DFT results

Cl4CuIn in Cmmm, external pressure of 6 GPa / DFT-r2SCAN / calculated bandgap energy 0.74 eV